Calculated properties

WC run on Au1 Cd1 Li1 Sn1 (space group F-43m) finished: N(E) within ~0.2 eV of EF = 0.264 states/eV per atom, average electron speed at the Fermi level = 10.01 10⁵ m/s
PBE+D3(BJ) run on Bi1 Sb1 Se3 (space group R3m) finished: incompressibility = 41 GPa